PBEsol gives the (11-20) surface of Zr2Ni3Si in P63/mmc (no spin) a surface energy per unit area of 2.29 J m⁻².
RPBE gives a (211)-oriented ZnNi₄Zr surface in F4̄3m (without spin polarization) a surface energy per unit area of 1.80 J m⁻².
r2SCAN predicts that a (211)-oriented AgB₃O₅ surface in Pna2₁ (remark: may be polar) has a surface energy per unit area of 0.89 J m⁻².
r2SCAN predicts that a (110)-oriented Ga₂CdGeN₄ surface in I4̄2m has a surface energy per unit area of 1.77 J m⁻².
r2SCAN gives a (101)-oriented CdMg₇Ag₁₆Ge₈O₃₂ surface in I4̄ (remark: may be polar) a surface energy per unit area of 0.92 J m⁻².
r2SCAN+rVV10 predicts that the (102) surface of GaAlO3 in Pna21 has a surface energy per unit area of 1.83 J m⁻².
PBEsol predicts that a (111)-oriented Zn₂Ti₄O surface in C2/m has a surface energy per unit area of 1.95 J m⁻².
r2SCAN predicts that a (111)-oriented Au₁₆CrY₁₅ surface in Fm3̄m has a surface energy per unit area of 1.10 J m⁻².
r2SCAN gives a (111)-oriented BiPd₆Tm surface in P4/mmm a surface energy per unit area of 1.42 J m⁻².
r2SCAN+rVV10 predicts that a (112̄2)-oriented Hg₄MgTe₅ surface in P3m1 has a surface energy per unit area of 0.31 J m⁻².
r2SCAN+U+rVV10 gives a (100)-oriented BiNiO₅As surface in P1̄ a surface energy per unit area of 0.72 J m⁻².
r2SCAN gives a (101)-oriented NiYSi surface in Pnma (without spin polarization) a surface energy per unit area of 1.14 J m⁻².
r2SCAN+rVV10 gives a (112̄3)-oriented AlNa₃K₆Sb₄ surface in P6₃/mmc (remark: may be polar) a surface energy per unit area of 0.42 J m⁻².
r2SCAN+rVV10 gives a (010)-oriented Sb₂TeS₅ surface in Cmcm (remark: perhaps lowered by a distortion) a surface energy per unit area of 0.14 J m⁻².
r2SCAN gives a (101)-oriented tetragonal VNdO₄ surface a surface energy per unit area of 1.06 J m⁻².
r2SCAN gives a (110)-oriented Rh₄Mn surface in I4/m a surface energy per unit area of 2.51 J m⁻².